Simulation summary

Calculations on Al4BNPAs3 (space group No. 8) with PET-MAD-S 1.6 (machine-learned potential) (remark: without LO-TO splitting) yield a highest-frequency Γ mode without LO–TO splitting of 739 cm^-1.

Calculations on La3N2 (space group R-3m) (on the lattice of Y3N2) with rVV10 (remark: without LO-TO splitting) yield a highest-frequency Γ mode without LO–TO splitting of 437 cm^-1.

Calculations on GaGe2Sb (space group No. 122) (under 1.5 GPa) with MACE-MPA-0 (machine-learned potential) (remark: without LO-TO splitting) yield a highest-frequency Γ mode without LO–TO splitting of 257 cm^-1.

Calculations on GaLi2 (space group No. 63) (under uniaxial strain of +2% in the [010] direction, other dimensions fixed) with r2SCAN (remark: without LO-TO splitting) yield a highest-frequency Γ mode without LO–TO splitting of 411 cm^-1.

Calculations on AlSrO3 (space group No. 221) (strained +1.5% in shear between [110] and [001]) with WC (remark: without LO-TO splitting) yield a highest-frequency Γ mode without LO–TO splitting of 663 cm^-1.

With rVV10, we obtain for TiZrTe4 (space group No. 12) (under 2 GPa) (remark: without LO-TO splitting) a highest-frequency Γ mode without LO–TO splitting of 241 cm^-1.

Calculations on Ba3Sr (space group P-6m2) with HISS (remark: without LO-TO splitting) yield a highest-frequency Γ mode without LO–TO splitting of 75 cm^-1.

With SevenNet-0 (machine-learned potential), we obtain for CoBa3N2O (space group No. 123) (remark: without LO-TO splitting) a highest-frequency Γ mode without LO–TO splitting of 793 cm^-1.